| compound | space group | case | theory | remark | result | expt. |
|---|---|---|---|---|---|---|
| ordered In0.5Ga0.5Sb | P3m1, trigonal | - | r2SCAN | doubtful | elastic stiffness constant C44 21.61 GPa; Poisson's ratio ν_H in the Hill approximation 0.270; longitudinal wave speed c_L in a polycrystal 3.818 km s⁻¹; v_t (polycrystal) 2.143 km s⁻¹; θ_D^el 223.5 K | - |
| B2 LiHg | - | neutral lithium-on-mercury antisite defect, simulation box of 32 atoms | AM05 | - | electronic density of states near the Fermi level (within about 0.4 eV) 0.296 states/eV per atom | - |
| ordered In0.8Ga0.2P(1 0 0) surface | Imm2, orthorhombic | film thickness 4.1 Å | r2SCAN | doubtful: it includes the strain energy of another functional's geometry | surface energy γ 0.60 J/m^2 | - |
| alpha-cristobalite silica | P4_12_12, tetragonal | neutral fluorine in an interstitial position, in the oxygen-rich limit, using a cell of 24 atoms | LDA | - | E_f 0.25 eV | - |
| ordered W0.5Mo0.5Si2 | P2, monoclinic | - | PBEsol | - | cell length a 4.579 Å; lattice constant b 6.588 Å; lattice parameter c 7.925 Å | - |
| GaAl5N3As3 | P3m1, trigonal | tellurium at the arsenic position (next to 4 Al), substituted fraction x = 1/12 | r2SCAN | - | cell length a 3.588 Å; lattice parameter c 17.45 Å; mean distance between the dopant and its 4 nearest neighbours 2.590 Å; ΔV_atom/V_atom 1.724 % | - |
| wurtzite AlP | P63mc | Ge substituting for P, 1 in 18 | B3LYP | - | theoretical largest gap near E_F 1.874 eV; theoretical energy separation between the highest filled and lowest empty states 0.707 eV; M_tot per cell 1 μB; largest atomic spin magnetic moment 0.204 μB | undoped AlP (F-43m): band gap 2.45 eV (300 K) |
| ordered W0.5Mo0.5Te2 | Pmma, orthorhombic | 2D form, 1 ML | rVV10 | - | cleavage energy E_cl 0.46 J/m^2 | - |
| Nb2WMo2 | C2/m | (110) surface, 8.5 Å film | LDA | - | electronic density of states near the Fermi level (within about 0.2 eV) 0.816 states/eV per atom | - |
| Te4TiGeO12 | P-1, triclinic | - | PBEsol | - | density 4.934 g/cc; nearest-neighbor distance averaged over all atoms 1.898 Å; cell length a 5.305 Å; lattice constant b 6.947 Å; lattice parameter c 7.518 Å; average nearest-neighbor distance around Ge (CN = 6) 1.902 Å | - |
| zinc blende gallium arsenide | F-43m, cubic | - | PBEsol | - | cell length a 5.661 Å; density 5.296 g/cc; nearest-neighbor distance averaged over all atoms 2.451 Å; average nearest-neighbor distance around As (CN = 4) 2.451 Å | a = 5.653 Å (zincblende, 300 K), density 5.32 g/cm³ (zincblende, 300 K) |
| arsenic triselenide | P2_1/c, monoclinic | 2D form, layer count 3 | LDA | - | ionisation energy 5.27 eV | - |
| fcc titanium(1 1 0) surface | - | film thickness 7.2 Å | PBEsol | - | WF 3.38 eV | Ti (P63/mmc): work function 4.33 eV (approximate) |
| MnP-type nickel germanide(0 0 1) surface | - | film thickness 5.7 Å | PBEsol | - | nearest-neighbor distance averaged over all atoms 2.317 Å; film thickness t from the outermost nuclear positions 4.466 Å; minimum nearest-neighbour distance 2.303 Å | - |
| Ni | Fm-3m | (111) surface, 16.3 Å film | PBE | - | electronic density of states near the Fermi level (within about 0.2 eV) 1.726 states/eV per atom; spin polarisation in the vicinity of the Fermi level -79.69 %; largest atomic spin magnetic moment 0.732 μB | - |
| WMoSe2Te2 | P3m1, trigonal | phosphorus at the selenium position (next to 3 W), with 12.5% phosphorus | r2SCAN | doubtful: the moment doesn't fit the electron count, so bands are partly filled on this k-mesh | theoretical energy separation between the highest filled and lowest empty states 0.000 eV | - |
| FeCo3PtNi3 | Pmm2, orthorhombic | iridium at the cobalt position (site 2 of 2), with 8.33% iridium | PBEsol | - | electronic density of states near the Fermi level (within about 0.4 eV) 1.168 states/eV per atom; spin polarisation in the vicinity of the Fermi level -47.43 %; M_tot per cell 38.16 μB; largest atomic spin magnetic moment 2.711 μB | - |
| C11b NbSi2 | I4/mmm | Ga substituting for Si, 1 in 18 | PBEsol | - | electronic density of states near the Fermi level (within about 0.4 eV) 0.383 states/eV per atom | - |
| Ga2PBi | R3m, rhombohedral | - | PBE | - | electronic density of states near the Fermi level (within about 0.2 eV) 0.170 states/eV per atom; average v_F 4.459 10⁵ m/s | - |
| Fe3Pd(0 1 0) surface | Cmmm, orthorhombic | film thickness 6.3 Å | WC | - | electronic density of states near the Fermi level (within about 0.2 eV) 0.915 states/eV per atom; spin polarisation in the vicinity of the Fermi level -65.16 %; largest atomic spin magnetic moment 2.973 μB | - |
| Zr3Si3N8 | R3, rhombohedral | - | HSE06@PBE | - | theoretical largest gap near E_F 3.823 eV; theoretical energy separation between the highest filled and lowest empty states 3.823 eV | - |
| Al3In2BN6 | P1, triclinic | - | PET-OMat-S (machine-learned potential) | - | v_t (polycrystal) 4.660 km s⁻¹; θ_D^el 690.0 K | - |
| Ag2PdSn(0 1 0) surface | P2_1/m, monoclinic | film thickness 4.7 Å | PBEsol | - | surface energy γ 0.91 J/m^2 | - |
| L10 iron platinum(1 1 0) surface | - | film thickness 5.7 Å | PBE | - | electronic density of states near the Fermi level (within about 0.2 eV) 0.989 states/eV per atom; largest atomic spin magnetic moment 3.070 μB | - |
| K4TaNb3S12 | R3m, rhombohedral | - | AM05 | doubtful: it includes the strain energy of another functional's geometry | mixing energy relative to KNbS3 and KTaS3 in the R3m structure -0.267 meV atom⁻¹ | - |
| ordered Hg0.8Zn0.2Te(1 0 0) surface | Imm2, orthorhombic | film thickness 6.7 Å | PBE | doubtful: it includes the strain energy of another functional's geometry | surface energy γ 0.12 J/m^2 | - |
| Si4Ge3C | P-43m, cubic | gallium at the silicon position, substituted fraction x = 1/16 | PBE | - | energy of substitution 0.12 eV | - |
| AlW2 | Fmmm | (001) surface, 6.5 Å film | BLYP | - | WF 4.85 eV | - |
| pilsenite (Bi4Te3) | - | (11-20) surface plane, film thickness 8.9 Å | PBE | - | theoretical E_g (direct) 0.311 eV | - |
| cesium hexachlorogermanate(1 1 1) surface | Fm-3m, cubic | film thickness 5.7 Å | PBE | doubtful: it includes the strain energy of another functional's geometry | surface energy γ 0.02 J/m^2 | - |
| NaLaAg2Zn2 | Cm | (010) surface, 7.0 Å film | PBEsol | - | electronic density of states near the Fermi level (within about 0.2 eV) 0.636 states/eV per atom | - |
| MnSb4 | C2/m, monoclinic | - | PBE | - | theoretical electronic band gap 0.00 eV | - |